First-principles data

## LaLuO3 in P3m1, +0.75% uniaxial strain along [11-20]
PBEsol results
cell length a: 3.736 angstrom
c: 5.871 angstrom
crystallographic density Dx: 8.407 g/cm³
mean nearest-neighbour (NN) spacing: 2.267 angstrom
shortest O nearest-neighbour distance: 2.143 angstrom
maximum distance from O to its first-shell neighbors: 3.086 angstrom

## Hf5In3 intermetallic in Cmmm, no. 65
LDA results
DOS near EF (about ±0.2 eV): 0.701 states/eV per atom

## Zn2In2GaGe (zinc indium gallium germanide) in P1, no. 1, +0.8% equibiaxial strain in (001)
HSE06 results
theoretical electronic band gap: 0.00 eV

## CSiW3 in Cmcm, no. 63
PET-OMAD-S (machine-learned potential) results
compression modulus: 267 GPa

## La3NSi in Cmcm, no. 63
PBEsol results
average volume per atom: 23.6 A^3/atom

## ordered Mg0.125Hg0.5Zn0.375Te in P3m1, no. 156
revM06 results
theoretical minimum vertical band gap: 2.310 eV

## LiMgAl4 intermetallic in F-43m, no. 216
HSE12s results
average volume per atom: 18.4 A^3/atom

## TlInSe in C2/m
r2SCAN results
shortest Tl nearest-neighbour distance: 3.048 angstrom
maximum distance from Tl to its first-shell neighbors: 3.452 angstrom

## NbTiN (niobium titanium nitride) in P4/nmm, no. 129, cell parameters taken from NbCrN
HSE06 results
theoretical electronic band gap: 0.00 eV

## CHf3N2Nb in Imm2, no. 44
PET-OMAD-S (machine-learned potential) results
heat of formation: -1.32 eV per atom

## AsBeCs4P in R3m, no. 160
WC results
heat of formation: -0.40 eV per atom

## IrNi3Co6Al2 in P3m1, on the lattice of IrNi3Ag6Al2
r2SCAN results
DOS near EF (about ±0.4 eV): 0.917 states/eV per atom
spin polarisation of the electronic states near the Fermi level: -58.55 %
maximum local spin moment: 2.143 Bohr magnetons

## Ag8Ni intermetallic in I4/mmm, no. 139
SevenNet-l3i5 (machine-learned potential) results
average volume per atom: 17.3 A^3/atom

## SrNiRuGe2 (strontium nickel ruthenium germanide) in I-4m2, no. 119, -0.8% equibiaxial strain in (100)
PET-OMat-S (machine-learned potential) results
elastic strain energy: 0.975 meV per atom
direction-averaged in-plane stress σip (positive for tension): -1.060 GPa

## Nb2Co2In in P4/mbm, +3% uniaxial strain along [100], other dimensions held
SevenNet-0 (machine-learned potential) results
elastic strain energy: 8.496 meV per atom
σ_uniaxial (tensile > 0): 5.324 GPa

## Hf2RhAu3 intermetallic in P4mm, no. 99
PBEsol results
power reflection coefficient at 589 nm: 43.42 %
real refractive index (589 nm): 3.768
absorption index k at 589 nm: 1.976
absorption index k at 193 nm: 2.338

## Ti5Mo4Ir in P4/mmm
MACE-MPA-0 (machine-learned potential) results
heat of formation: -0.26 eV per atom

## Br3F in Cmc2_1, no. 36, at p = 4 GPa
optPBE-vdW results
average volume per atom: 23.5 A^3/atom

## Hf4O4S3Te in Amm2, no. 38
HSE06+D3 results
theoretical electronic band gap: 1.06 eV

## Ba2AlAgO4 in P4/mmm
PBEsol results
frequency of the lowest Γ-point optical mode (negative values denote imaginary frequencies): 97.21 cm^-1
average high-frequency dielectric constant: 5.193
static refractive index n(0) averaged over directions: 2.279
linear birefringence (e-ray index minus o-ray index): 0.164

## AgBaHfNaS4 in P-42c, no. 112
PBEsol results
strong-absorption edge at α = 10 × 10⁴ cm⁻¹: 2.590 eV
power reflection coefficient at 589 nm: 23.62 %
real refractive index (589 nm): 2.886
absorption index k at 589 nm: 0.111
real refractive index (193 nm): 1.877
absorption index k at 193 nm: 1.570

## Mg2GdLi in I4/mmm
PBEsol+U results
DOS near EF (about ±0.4 eV): 0.700 states/eV per atom
maximum local spin moment: 7.436 Bohr magnetons

## Ni6Cu5Al intermetallic in Immm, no. 71, uniaxially strained by -2% along [010]
EAM (force field) results
average volume per atom: 11.5 A^3/atom

## SnPd2Cu intermetallic in P4/mmm, no. 123
r2SCAN results
heat of formation: -0.35 eV per atom

## SrWNiAs2 (strontium tungsten nickel arsenide) in I-4m2, no. 119
PBEsol results
DOS near EF (about ±0.2 eV): 0.769 states/eV per atom

## Ta4Pt3 intermetallic in P6/mmm, no. 191
r2SCAN results
average volume per atom: 16.8 A^3/atom

## C16H24F4CuN2 in C2
TPSSh results
maximum local spin moment: 0.734 Bohr magnetons

## TaAu2 intermetallic in Cmmm, no. 65
v2-sregTM results
DOS near EF (about ±0.2 eV): 1.001 states/eV per atom

## Pd3Se2 in R32
PBEsol results
DOS near EF (about ±0.2 eV): 0.358 states/eV per atom
Hill-averaged shear modulus GH: 34.72 GPa
Young's modulus (Voigt–Reuss–Hill average): 94.11 GPa
stiffness matrix element C11: 166.2 GPa
stiffness matrix element C12: 109.1 GPa
stiffness matrix element C13: 66.92 GPa

## ordered Mg0.5Hg0.5S in Cm, no. 8, -1% equibiaxial strain in (001)
HSE06 results
maximum distance from Hg to its first-shell neighbors: 2.564 angstrom
out-of-plane strain ε⊥ for the (001) orientation: 1.241 %

## Co3N in P6322, +0.8% biaxial strain in the (10-10) plane
r2SCAN results
DOS near EF (about ±0.2 eV): 0.947 states/eV per atom
spin polarisation of the electronic states near the Fermi level: -71.54 %
maximum local spin moment: 1.332 Bohr magnetons

## CO2 phase I
HLE17 results
CBM effective mass: 0.82 m_0